DFT results

The initial uptake of bis(cyclopentadienyl)cobalt with no inhibitor on bare Cu(111) versus methylated amorphous SiO₂ (SiOCH model) with 2.8 Si-CH₃ per nm² and 1.4 OH per nm² (precursor pressure of 10 Pa) was studied in transition-state theory on rev-vdW-DF2//r2SCAN+rVV10 (no better than guessing on published processes) (remark: this method missed its lab check on sticking probabilities; first steps on ideal surfaces, not a film's selectivity; one patch of a glass that a learned potential made; the slab may have a lower form; this approach missed its lab check on selectivity; uptake on Cu(111) may be too high), where its log10(R_Cu(111)/R_SiOCH) for uptake at 150 °C equals 10.5, its log10(R_Cu(111)/R_SiOCH) for uptake at 250 °C equals 7.4 and its log10(R_Cu(111)/R_SiOCH) for uptake at 350 °C equals 5.4.